formula, symmetry, case, method, surface energy [J/m2]
Ti5Si3C, P63/mcm, (10-11) surface, r²SCAN, 2.29